Relaxed structures from a DFT study of Ga on Mg's site next to Li on Mg's site in MgO (Fm-3m)

They can include metastable forms and reference structures, such as a clean host or a free molecule. Learned potentials proposed many of the starting structures, and made any amorphous part.

A periodic cell (GaLiMg78O80, charge +1, net moment 1 μB), relaxed in HSE06:
160
Lattice="4.2019 8.4039 -8.4039 8.4039 8.4039 4.2019 8.4039 -8.4039 4.2019" pbc="T T T"
Mg 4.216 6.325 -6.302
O 6.293 6.303 -6.316
Mg 6.279 8.406 -6.32
O 8.412 2.095 -4.203
Mg 10.53 2.095 -4.2
Mg 4.204 4.204 -4.202
O 6.303 4.203 -4.203
Mg 8.406 4.2 -4.206
O 10.502 4.205 -4.203
Mg 12.605 4.21 -4.198
O 4.193 6.298 -4.202
Mg 6.301 6.304 -4.209
O 8.401 6.301 -4.21
Mg 10.503 6.302 -4.208
O 12.605 6.306 -4.198
O 6.305 8.404 -4.203
Mg 8.398 8.402 -4.221
O 10.504 8.402 -4.207
O 8.411 10.515 -4.208
Mg 10.502 10.484 -4.208
O 12.594 10.509 -4.2
Mg 12.617 12.585 -4.195
O 10.5 12.678 -4.204
O 12.524 14.67 -4.21
Li 12.633 0.028 -4.003
Mg 6.304 0.002 -2.098
O 8.408 -0.005 -2.104
Mg 10.526 0.016 -2.099
O 2.093 2.096 -2.104
Mg 4.205 2.106 -2.097
O 6.306 2.104 -2.102
Mg 8.406 2.1 -2.102
O 10.505 2.094 -2.11
Mg 12.606 2.08 -2.114
O 14.703 2.101 -2.104
O 4.203 4.204 -2.099
Mg 6.303 4.202 -2.104
O 8.403 4.208 -2.095
Mg 10.507 4.2 -2.104
O 12.602 4.202 -2.099
Mg 14.7 4.195 -2.107
O 6.307 6.308 -2.099
Mg 8.404 6.294 -2.126
O 10.496 6.308 -2.096
Mg 12.6 6.301 -2.1
O 14.71 6.303 -2.09
O 8.404 8.405 -2.129
Mg 10.514 8.402 -2.12
O 12.6 8.404 -2.096
Mg 14.701 8.406 -2.102
O 16.802 8.399 -2.101
Mg 8.401 10.516 -2.12
O 10.499 10.508 -2.108
Mg 12.606 10.505 -2.097
O 14.704 10.505 -2.1
Mg 16.801 10.512 -2.099
Mg 10.507 12.595 -2.09
O 12.598 12.608 -2.102
Mg 14.705 12.609 -2.102
O 12.599 -0.004 -2.05
Mg 8.41 8.414 -0.127
O 10.502 -4.195 -0.005
Mg 6.303 -2.101 0.001
O 8.415 -2.101 -0.009
Mg 10.508 -2.097 0.023
O 2.119 -0.008 -0.017
Mg 4.209 0.001 0.003
O 6.307 0 -0.002
Mg 8.406 0.002 -0.001
O 10.501 -0.009 0.001
Mg 12.606 0.003 0.002
Mg 2.074 2.076 -0.002
O 4.205 2.103 -0.002
Mg 6.304 2.099 -0.003
O 8.404 2.101 -0.001
Mg 10.508 2.099 0.001
O 12.604 2.107 0.007
Mg 14.7 2.099 -0.008
Mg 4.195 4.196 -0.001
O 6.307 4.216 0.008
Mg 8.406 4.192 -0.001
O 10.497 4.206 0.003
Mg 12.601 4.197 -0.002
O 14.713 4.21 0
Mg 16.796 4.194 -0.004
Mg 6.302 6.303 -0.013
O 8.394 6.336 0.03
Mg 10.505 6.302 0.004
O 12.597 6.305 0.004
Mg 14.683 6.3 0.001
O 16.881 6.299 -0.002
Ga 18.938 6.333 0.004
O 18.873 8.323 -0.009
O 10.479 8.405 0.013
Mg 12.608 8.405 0.002
O 14.712 8.395 0
Mg 16.787 8.417 0.007
Mg 10.506 10.507 0.006
O 12.601 10.503 0.001
Mg 14.705 10.509 0.001
O 18.909 6.303 2.028
Mg 6.298 -4.195 2.104
O 8.404 -4.191 2.095
Mg 10.508 -4.198 2.108
Mg 4.199 -2.099 2.094
O 6.304 -2.1 2.097
Mg 8.403 -2.097 2.103
O 10.508 -2.099 2.108
Mg 12.607 -2.102 2.102
O 4.2 0.001 2.097
Mg 6.303 -0.003 2.097
O 8.404 0 2.101
Mg 10.504 0.001 2.104
O 12.612 -0.001 2.11
Mg 14.698 0.002 2.078
Mg 4.194 2.097 2.091
O 6.302 2.107 2.107
Mg 8.406 2.095 2.098
O 10.504 2.1 2.105
Mg 12.606 2.103 2.102
O 14.712 2.097 2.104
Mg 6.298 4.184 2.09
O 8.398 4.196 2.101
Mg 10.51 4.195 2.104
O 12.605 4.204 2.102
Mg 14.704 4.2 2.102
O 16.813 4.203 2.099
Mg 8.419 6.257 2.122
O 10.489 6.309 2.11
Mg 12.608 6.299 2.106
O 14.715 6.301 2.091
Mg 16.797 6.306 2.112
O 8.4 8.4 2.094
Mg 10.55 8.407 2.126
O 12.615 8.403 2.095
O 6.309 6.31 2.172
O 8.395 -6.284 4.185
O 10.505 -4.199 4.202
Mg 10.501 -2.101 4.203
O 12.619 -2.096 4.213
Mg 8.404 -0.003 4.199
O 10.502 0 4.206
Mg 12.596 0.003 4.203
O 14.737 -0.007 4.23
Mg 10.505 2.1 4.203
O 12.61 2.098 4.206
Mg 14.706 2.106 4.206
O 16.808 2.081 4.213
O 10.497 4.209 4.201
Mg 12.603 4.206 4.203
O 14.712 4.199 4.203
Mg 16.807 4.209 4.203
Mg 10.497 6.329 4.203
O 12.61 6.301 4.197
O 12.61 -4.196 6.305
Mg 12.586 -2.105 6.294
Mg 14.661 0.017 6.323
O 14.713 2.087 6.311
Mg 16.81 2.149 6.325
O 12.605 4.201 6.3

A periodic cell (GaLiMg78O80), relaxed in HSE06:
160
Lattice="4.2019 8.4039 -8.4039 8.4039 8.4039 4.2019 8.4039 -8.4039 4.2019" pbc="T T T"
Mg 4.217 6.336 -6.313
O 6.296 6.302 -6.313
Mg 6.272 8.408 -6.332
O 8.409 8.405 -6.298
O 8.409 12.611 -6.298
O 8.411 2.096 -4.203
Mg 10.539 2.092 -4.202
O 12.599 2.147 -4.201
Mg 4.202 4.204 -4.204
O 6.303 4.202 -4.205
Mg 8.408 4.2 -4.204
O 10.499 4.208 -4.202
O 4.192 6.297 -4.204
Mg 6.301 6.307 -4.207
O 8.401 6.302 -4.205
Mg 10.503 6.301 -4.203
O 12.607 6.305 -4.199
O 6.308 8.404 -4.198
Mg 8.397 8.401 -4.208
O 10.505 8.402 -4.201
O 8.412 10.513 -4.202
Mg 10.502 10.485 -4.203
O 12.596 10.51 -4.201
O 10.498 12.675 -4.202
O 12.523 14.655 -4.202
Mg 6.3 0.003 -2.099
O 8.404 -0.005 -2.101
Mg 10.538 0.016 -2.111
O 2.102 2.104 -2.103
Mg 4.196 2.098 -2.097
O 6.304 2.102 -2.103
Mg 8.407 2.1 -2.103
O 10.502 2.095 -2.109
Mg 12.608 2.072 -2.13
O 14.709 2.104 -2.098
O 4.202 4.203 -2.101
Mg 6.303 4.201 -2.104
O 8.402 4.2 -2.101
Mg 10.508 4.2 -2.104
O 12.605 4.208 -2.094
Mg 14.701 4.195 -2.106
O 6.301 6.302 -2.105
Mg 8.404 6.302 -2.105
O 10.502 6.303 -2.1
Mg 12.601 6.301 -2.1
O 14.713 6.304 -2.09
Mg 6.303 8.406 -2.104
O 8.404 8.405 -2.103
Mg 10.503 8.401 -2.1
O 12.607 8.405 -2.101
Mg 14.705 8.406 -2.102
Mg 8.401 10.505 -2.1
O 10.504 10.512 -2.111
Mg 12.606 10.505 -2.097
O 14.706 10.505 -2.101
Mg 10.508 12.596 -2.09
O 12.6 12.606 -2.101
Mg 14.705 12.61 -2.103
O 12.601 -0.003 -2.048
O 10.505 -4.192 -0.007
Mg 6.302 -2.102 0.002
O 8.414 -2.101 -0.008
Mg 10.508 -2.098 0.02
Li 0.036 0.038 0
O 2.146 -0.005 0
Mg 4.199 0.002 0
O 6.306 0 0.001
Mg 8.407 0.002 -0.003
O 10.498 -0.008 0
Mg 12.608 0.004 -0.001
Mg 2.071 2.072 0
O 4.209 2.107 0.001
Mg 6.302 2.101 -0.002
O 8.403 2.102 -0.001
Mg 10.509 2.101 -0.003
O 12.604 2.108 0.006
Mg 14.701 2.097 -0.005
Mg 4.196 4.195 -0.001
O 6.302 4.212 0.007
Mg 8.406 4.205 0.001
O 10.501 4.202 0
Mg 12.601 4.197 -0.004
O 14.714 4.211 0.001
Mg 16.798 4.194 -0.001
Mg 6.306 6.306 -0.019
O 8.393 6.297 0
Mg 10.5 6.307 0.002
O 12.601 6.303 0.003
Mg 14.685 6.302 0.001
O 16.877 6.297 0
Ga 18.946 6.341 0
O 18.857 8.322 0
Mg 8.406 8.407 0
O 10.508 8.404 -0.006
Mg 12.597 8.405 0.006
O 14.712 8.395 -0.001
Mg 16.795 8.416 0
Mg 10.5 10.501 0.007
O 12.605 10.506 -0.001
Mg 14.705 10.508 0
O 18.907 6.302 2.031
O 8.399 8.4 2.048
Mg 6.307 -4.204 2.104
O 8.405 -4.196 2.096
Mg 10.501 -4.208 2.108
Mg 4.2 -2.097 2.097
O 6.306 -2.1 2.099
Mg 8.403 -2.103 2.103
O 10.506 -2.1 2.106
Mg 12.606 -2.102 2.101
Mg 6.301 -0.003 2.1
O 8.403 0.001 2.102
Mg 10.505 0.001 2.103
O 12.604 -0.001 2.103
Mg 4.195 2.096 2.095
O 6.304 2.108 2.11
Mg 8.406 2.101 2.098
O 10.503 2.101 2.103
Mg 12.606 2.104 2.101
O 14.707 2.103 2.1
Mg 6.305 4.192 2.091
O 8.398 4.203 2.101
Mg 10.502 4.206 2.102
O 12.605 4.205 2.101
Mg 14.704 4.201 2.103
O 16.812 4.208 2.097
Mg 8.418 6.336 2.111
O 10.496 6.302 2.109
Mg 12.599 6.308 2.105
O 14.714 6.302 2.092
Mg 16.798 6.306 2.111
Mg 10.474 8.408 2.13
O 12.611 8.403 2.096
O 6.301 6.302 2.171
Mg 8.405 -4.205 4.203
O 10.511 -4.195 4.205
Mg 10.504 -2.103 4.203
O 12.616 -2.101 4.21
Mg 8.404 -0.003 4.203
O 10.504 0 4.204
Mg 12.609 0.003 4.205
O 14.7 -0.008 4.202
Mg 10.507 2.102 4.203
O 12.606 2.103 4.203
Mg 14.711 2.101 4.205
O 16.808 2.108 4.195
Mg 8.415 4.19 4.202
O 10.499 4.21 4.202
Mg 12.603 4.207 4.203
O 14.708 4.202 4.202
Mg 16.807 4.196 4.208
Mg 10.494 6.338 4.202
O 12.613 6.299 4.2
Mg 12.595 -2.098 6.294
O 12.606 -0.004 6.302
Mg 14.739 0.016 6.313
Mg 12.609 2.101 6.305
O 14.705 2.095 6.311
Mg 16.811 2.072 6.333
O 12.605 4.202 6.302

A periodic cell (GaLiMg78O80, charge -2), relaxed in HSE06:
160
Lattice="4.2019 8.4039 -8.4039 8.4039 8.4039 4.2019 8.4039 -8.4039 4.2019" pbc="T T T"
Mg 4.2 6.335 -6.327
O 6.324 6.301 -6.279
Mg 8.401 6.305 -6.3
Mg 6.271 8.403 -6.336
O 8.411 8.399 -6.296
Mg 8.405 10.504 -6.3
O 8.374 2.131 -4.203
Mg 10.534 2.134 -4.202
O 2.098 4.184 -4.177
Mg 4.191 4.21 -4.204
O 6.297 4.204 -4.201
Mg 8.396 4.201 -4.204
O 10.497 4.219 -4.203
O 4.22 6.299 -4.166
Mg 6.295 6.306 -4.204
O 8.405 6.301 -4.198
Mg 10.501 6.3 -4.204
O 6.303 8.403 -4.195
Mg 8.387 8.4 -4.208
O 10.505 8.384 -4.202
Mg 10.502 10.433 -4.203
O 8.381 10.478 -4.203
O 10.515 12.367 -4.202
Mg 12.594 12.6 -4.201
O 8.394 0.004 -2.094
Mg 10.535 0.002 -2.126
O 2.102 2.1 -2.097
Mg 4.195 2.098 -2.095
O 6.3 2.099 -2.102
Mg 8.41 2.097 -2.11
O 10.502 2.125 -2.081
Mg 12.602 2.072 -2.134
O 14.708 2.104 -2.101
O 4.201 4.199 -2.099
Mg 6.301 4.192 -2.106
O 8.404 4.203 -2.105
Mg 10.506 4.201 -2.095
O 12.6 4.211 -2.097
Mg 14.705 4.204 -2.097
O 6.309 6.302 -2.111
Mg 8.411 6.301 -2.106
O 10.509 6.302 -2.107
Mg 12.599 6.301 -2.108
O 14.676 6.304 -2.127
Mg 16.826 6.31 -2.077
O 8.405 8.4 -2.107
Mg 10.502 8.398 -2.09
O 12.601 8.399 -2.103
Mg 14.705 8.399 -2.096
Mg 8.41 10.509 -2.109
O 10.504 10.474 -2.078
Mg 12.598 10.504 -2.103
O 14.704 10.504 -2.101
Mg 16.814 10.502 -2.092
Mg 10.511 12.622 -2.123
O 12.607 12.598 -2.092
Mg 14.701 12.611 -2.109
O 12.607 0.004 -2.044
Mg 6.312 6.308 -0.058
Mg 6.301 -2.103 -0.006
O 8.38 -2.101 0.021
O 2.175 0.013 0.004
Mg 4.205 0.01 0.002
O 6.301 -0.003 -0.004
Mg 8.411 -0.004 -0.006
O 10.496 0.023 0.036
Mg 12.599 -0.001 0
Mg 2.076 2.075 0.005
O 4.209 2.111 0.002
Mg 6.305 2.102 -0.002
O 8.403 2.1 -0.001
Mg 10.504 2.1 0.002
O 12.601 2.103 0.008
Mg 14.702 2.101 -0.008
Mg 4.208 4.204 0.005
O 6.306 4.184 -0.024
Mg 8.399 4.208 0.004
O 10.503 4.202 0.004
Mg 12.597 4.187 -0.003
O 14.678 4.181 -0.003
Mg 16.837 4.233 -0.002
O 8.429 6.298 -0.035
Mg 10.501 6.306 0.006
O 12.589 6.303 -0.004
Mg 14.633 6.302 -0.003
O 16.567 6.314 -0.001
Ga 18.992 6.387 0.001
Mg 8.4 8.404 0
O 10.509 8.402 -0.001
Mg 12.591 8.416 0.007
O 14.67 8.43 -0.003
Mg 16.802 8.394 -0.001
O 18.846 8.585 0
Mg 10.496 10.503 0.007
O 12.6 10.511 0.003
Mg 14.699 10.509 -0.002
Mg 10.506 -2.097 0.059
O 6.315 6.314 1.889
O 8.406 8.408 2.045
O 4.204 -4.199 2.102
Mg 6.306 -4.203 2.094
O 8.402 -4.192 2.099
Mg 10.501 -4.216 2.111
O 6.296 -2.102 2.103
Mg 8.396 -2.103 2.101
O 10.499 -2.1 2.113
Mg 12.606 -2.102 2.103
Mg 6.301 -0.006 2.09
O 8.401 -0.006 2.105
Mg 10.505 0.01 2.108
O 12.605 0.004 2.103
Mg 14.707 0.012 2.093
O 6.304 2.069 2.078
Mg 8.398 2.1 2.103
O 10.505 2.104 2.106
Mg 12.606 2.103 2.101
O 14.707 2.109 2.097
O 4.206 4.206 2.103
Mg 6.31 4.218 2.124
O 8.406 4.193 2.094
Mg 10.499 4.208 2.113
O 12.603 4.2 2.101
Mg 14.708 4.209 2.09
O 16.81 4.207 2.098
Mg 8.404 6.335 2.128
O 10.525 6.302 2.086
Mg 12.597 6.306 2.108
O 14.674 6.303 2.121
Mg 16.823 6.311 2.076
Mg 10.472 8.402 2.139
O 12.607 8.407 2.098
Mg 14.703 8.4 2.094
O 18.917 6.314 2.312
Li 8.422 -8.38 4.203
O 8.416 -6.226 4.203
Mg 8.412 -4.198 4.203
O 10.515 -4.195 4.203
O 8.398 -2.1 4.195
Mg 10.511 -2.103 4.204
O 12.592 -2.1 4.179
Mg 8.413 -0.008 4.202
O 10.509 -0.003 4.2
Mg 12.619 -0.004 4.207
O 14.705 0.024 4.166
O 8.429 2.064 4.202
Mg 10.51 2.098 4.206
O 12.609 2.098 4.201
Mg 14.714 2.102 4.199
O 16.807 2.11 4.194
O 10.533 4.174 4.205
Mg 12.607 4.196 4.203
O 14.706 4.203 4.196
Mg 16.815 4.204 4.202
O 8.58 6.24 4.204
Mg 10.533 6.333 4.207
O 12.615 6.296 4.209
O 12.598 0.004 6.294
Mg 14.739 0.002 6.329
O 14.706 2.126 6.282
Mg 16.804 2.072 6.337

A periodic cell (GaLiMg78O80, charge +1, net moment 1 μB), relaxed in DD-r2SCAN (33.3% exact exchange):
160
Lattice="4.1658 8.3316 -8.3316 8.3316 8.3316 4.1658 8.3316 -8.3316 4.1658" pbc="T T T"
O 6.239 6.249 -6.259
Mg 6.228 8.334 -6.265
Mg 4.18 6.271 -6.245
O 8.34 2.076 -4.166
Mg 10.443 2.074 -4.162
Mg 4.167 4.167 -4.164
O 6.249 4.166 -4.166
Mg 8.335 4.162 -4.168
O 10.412 4.168 -4.165
Mg 12.497 4.172 -4.156
O 4.157 6.243 -4.164
O 8.329 6.246 -4.173
Mg 10.413 6.247 -4.17
Mg 6.247 6.25 -4.171
O 12.497 6.251 -4.16
O 6.251 8.332 -4.165
Mg 8.326 8.329 -4.184
O 10.415 8.33 -4.169
O 8.339 10.425 -4.17
Mg 10.412 10.396 -4.17
O 12.486 10.418 -4.162
Mg 12.509 12.476 -4.156
O 10.411 12.572 -4.166
O 12.415 14.548 -4.176
Li 12.531 0.036 -3.943
Mg 6.251 0.002 -2.077
O 8.337 -0.005 -2.085
Mg 10.435 0.016 -2.079
O 2.074 2.077 -2.084
Mg 4.17 2.089 -2.077
O 6.252 2.085 -2.083
Mg 8.335 2.082 -2.083
O 10.414 2.076 -2.089
Mg 12.498 2.065 -2.095
O 14.578 2.084 -2.083
O 4.167 4.167 -2.08
Mg 6.249 4.166 -2.084
O 8.331 4.17 -2.077
Mg 10.417 4.164 -2.084
O 12.495 4.168 -2.077
Mg 14.573 4.159 -2.086
O 16.668 4.172 -2.079
Mg 8.332 6.236 -2.106
Mg 12.492 6.246 -2.08
O 14.583 6.249 -2.07
Mg 16.642 6.243 -2.091
O 6.253 6.254 -2.079
O 10.406 6.254 -2.076
O 8.332 8.333 -2.116
Mg 10.425 8.329 -2.101
O 12.491 8.332 -2.076
Mg 14.574 8.333 -2.082
O 16.654 8.327 -2.081
Mg 8.329 10.426 -2.101
O 10.409 10.417 -2.088
Mg 12.498 10.414 -2.077
O 14.577 10.415 -2.081
Mg 16.655 10.423 -2.079
Mg 10.417 12.487 -2.07
O 12.49 12.5 -2.083
Mg 14.578 12.501 -2.082
O 12.491 -0.004 -2.027
Mg 8.336 8.337 -0.147
O 10.411 -4.16 -0.003
Mg 6.249 -2.082 0.003
O 8.343 -2.083 -0.007
Mg 10.418 -2.079 0.022
O 2.101 -0.007 -0.014
Mg 4.171 0.001 0.008
O 6.253 0 0
Mg 8.334 0.002 0
O 10.411 -0.008 0.002
Mg 12.497 0.003 0.004
Mg 2.055 2.057 0.002
O 4.169 2.086 -0.001
Mg 6.249 2.08 -0.001
O 8.332 2.083 0
Mg 10.418 2.081 0.002
O 12.496 2.089 0.009
Mg 14.574 2.081 -0.006
Mg 4.159 4.16 0.001
O 6.253 4.18 0.01
Mg 8.334 4.155 -0.002
O 10.407 4.17 0.005
Mg 12.494 4.162 -0.001
O 14.587 4.175 0.003
Mg 16.652 4.158 -0.002
Mg 6.248 6.249 -0.01
Mg 10.414 6.248 0.006
Mg 14.559 6.246 0.003
O 16.739 6.245 0
O 8.322 6.282 0.031
O 12.489 6.252 0.007
Ga 18.777 6.28 0.005
O 10.383 8.332 0.019
Mg 12.5 8.332 0.002
O 14.585 8.323 0.001
Mg 16.642 8.345 0.01
O 18.715 8.251 -0.011
Mg 10.414 10.415 0.009
O 12.492 10.411 0.003
Mg 14.579 10.418 0.003
O 18.747 6.249 2.009
Mg 6.243 -4.158 2.088
O 8.332 -4.153 2.079
Mg 10.419 -4.161 2.092
Mg 4.163 -2.081 2.078
O 6.25 -2.082 2.08
Mg 8.331 -2.079 2.086
O 10.418 -2.081 2.09
Mg 12.498 -2.084 2.085
O 4.165 0.001 2.082
Mg 6.249 -0.003 2.081
O 8.332 0 2.085
Mg 10.413 0.001 2.086
O 12.503 -0.001 2.093
Mg 14.57 0.001 2.061
Mg 4.158 2.079 2.076
O 6.248 2.089 2.091
Mg 8.334 2.076 2.081
O 10.414 2.081 2.088
Mg 12.498 2.085 2.085
O 14.587 2.079 2.088
Mg 6.242 4.146 2.073
O 8.325 4.157 2.085
Mg 10.422 4.157 2.087
O 12.497 4.167 2.086
Mg 14.578 4.163 2.086
O 16.669 4.167 2.083
Mg 8.346 6.185 2.101
Mg 12.501 6.243 2.09
O 14.59 6.246 2.075
O 10.397 6.255 2.093
Mg 16.653 6.252 2.096
O 8.324 8.324 2.089
Mg 10.476 8.335 2.112
O 12.509 8.33 2.079
O 6.256 6.257 2.155
O 8.324 -6.229 4.153
O 10.416 -4.162 4.168
Mg 10.411 -2.083 4.169
O 12.511 -2.078 4.178
Mg 8.332 -0.003 4.165
O 10.412 0 4.171
Mg 12.488 0.003 4.165
O 14.613 -0.008 4.197
Mg 10.415 2.082 4.169
O 12.502 2.079 4.171
Mg 14.58 2.087 4.172
O 16.663 2.056 4.184
O 10.406 4.173 4.166
Mg 12.495 4.17 4.169
O 14.586 4.162 4.168
Mg 16.662 4.172 4.168
O 12.501 6.246 4.163
Mg 10.403 6.277 4.169
O 12.496 4.164 6.247
Mg 14.516 0.016 6.266
O 14.587 2.067 6.258
Mg 16.665 2.147 6.278

A periodic cell (GaLiMg78O80), relaxed in DD-r2SCAN (33.3% exact exchange):
160
Lattice="4.1658 8.3316 -8.3316 8.3316 8.3316 4.1658 8.3316 -8.3316 4.1658" pbc="T T T"
O 6.242 6.247 -6.257
Mg 4.181 6.282 -6.258
Mg 6.219 8.335 -6.277
O 8.337 8.333 -6.243
O 8.337 12.503 -6.243
O 8.338 2.078 -4.166
Mg 10.448 2.071 -4.165
O 12.491 2.128 -4.165
Mg 4.167 4.168 -4.167
O 6.249 4.166 -4.168
Mg 8.336 4.164 -4.167
O 10.41 4.171 -4.165
O 4.157 6.244 -4.167
O 8.329 6.248 -4.168
Mg 10.413 6.247 -4.166
Mg 6.248 6.253 -4.17
O 12.499 6.251 -4.162
O 6.254 8.332 -4.161
Mg 8.325 8.33 -4.171
O 10.415 8.331 -4.164
Mg 12.497 8.329 -4.165
O 8.34 10.423 -4.165
Mg 10.412 10.398 -4.166
O 12.489 10.42 -4.165
O 10.408 12.568 -4.165
O 12.414 14.53 -4.165
Mg 6.246 0.003 -2.08
O 8.333 -0.005 -2.083
Mg 10.447 0.016 -2.092
O 2.084 2.086 -2.085
Mg 4.16 2.08 -2.078
O 6.251 2.084 -2.084
Mg 8.335 2.082 -2.085
O 10.412 2.077 -2.09
Mg 12.5 2.054 -2.111
O 14.583 2.086 -2.079
O 4.166 4.167 -2.083
Mg 6.249 4.165 -2.085
O 8.331 4.165 -2.083
Mg 10.418 4.164 -2.086
O 12.497 4.171 -2.076
Mg 14.574 4.159 -2.088
O 6.247 6.248 -2.086
Mg 8.332 6.248 -2.086
O 10.412 6.249 -2.082
Mg 12.493 6.247 -2.081
O 14.587 6.25 -2.072
Mg 6.249 8.333 -2.085
O 8.332 8.333 -2.084
Mg 10.413 8.329 -2.081
O 12.499 8.333 -2.082
Mg 14.579 8.334 -2.084
Mg 8.329 10.414 -2.081
O 10.415 10.422 -2.092
Mg 12.498 10.414 -2.078
O 14.58 10.415 -2.083
Mg 10.418 12.488 -2.072
O 12.492 12.499 -2.083
Mg 14.579 12.501 -2.084
O 12.493 -0.004 -2.031
O 10.415 -4.156 -0.007
Mg 6.248 -2.083 0.003
O 8.342 -2.083 -0.007
Mg 10.418 -2.08 0.017
Li 0.035 0.036 0.001
O 2.127 -0.005 0
Mg 4.163 0.002 0.001
O 6.253 0 0.001
Mg 8.334 0.002 -0.003
O 10.409 -0.008 0
Mg 12.5 0.004 0
Mg 2.053 2.054 0
O 4.173 2.089 0.002
Mg 6.248 2.083 -0.002
O 8.331 2.084 0
Mg 10.419 2.083 -0.002
O 12.496 2.089 0.006
Mg 14.575 2.079 -0.004
Mg 4.16 4.159 0
O 6.248 4.176 0.007
Mg 8.334 4.169 0.001
O 10.412 4.167 0.001
Mg 12.494 4.162 -0.003
O 14.588 4.175 0.001
Mg 16.654 4.157 -0.001
O 8.321 6.244 0.001
O 12.494 6.249 0.003
Mg 14.561 6.248 0.001
O 16.734 6.243 0
Mg 6.252 6.252 -0.016
Mg 10.411 6.253 0.002
Ga 18.783 6.286 0
O 18.695 8.249 0
Mg 8.334 8.335 0
O 10.418 8.332 -0.006
Mg 12.489 8.333 0.007
O 14.586 8.323 0
Mg 16.651 8.345 0
Mg 10.41 10.411 0.007
O 12.497 10.416 -0.001
Mg 14.579 10.418 0.001
O 18.745 6.248 2.012
O 8.327 8.328 2.031
O 4.165 -4.166 2.082
Mg 6.253 -4.168 2.087
O 8.333 -4.16 2.078
Mg 10.411 -4.171 2.09
Mg 4.164 -2.079 2.079
O 6.252 -2.082 2.082
Mg 8.332 -2.084 2.085
O 10.416 -2.082 2.088
Mg 12.498 -2.084 2.083
Mg 6.247 -0.002 2.083
O 8.331 0.001 2.084
Mg 10.415 0.001 2.085
O 12.496 0 2.085
Mg 4.159 2.078 2.077
O 6.25 2.09 2.092
Mg 8.334 2.083 2.08
O 10.413 2.084 2.086
Mg 12.498 2.086 2.083
O 14.581 2.085 2.083
Mg 6.251 4.156 2.073
O 8.326 4.167 2.084
Mg 10.412 4.17 2.084
O 12.497 4.169 2.084
Mg 14.578 4.164 2.086
O 16.668 4.172 2.079
O 10.407 6.248 2.091
O 14.588 6.249 2.075
Mg 8.346 6.282 2.093
Mg 12.491 6.253 2.088
Mg 16.654 6.252 2.094
Mg 10.384 8.336 2.112
O 12.503 8.331 2.078
O 6.247 6.248 2.155
Mg 8.332 -4.168 4.167
O 10.42 -4.159 4.169
Mg 10.414 -2.084 4.167
O 12.507 -2.083 4.174
O 10.414 0.001 4.168
Mg 12.501 0.003 4.169
O 14.574 -0.008 4.167
Mg 10.417 2.084 4.167
O 12.498 2.085 4.167
Mg 14.584 2.083 4.169
O 16.663 2.089 4.16
Mg 8.344 4.154 4.166
O 10.409 4.173 4.166
Mg 12.495 4.172 4.167
O 14.582 4.166 4.166
Mg 16.663 4.16 4.173
O 12.504 6.245 4.165
Mg 10.401 6.283 4.166
Mg 12.487 -2.08 6.24
O 12.498 -0.004 6.249
Mg 14.613 0.016 6.259
Mg 12.501 2.083 6.251
O 14.579 2.077 6.256
Mg 16.666 2.054 6.279
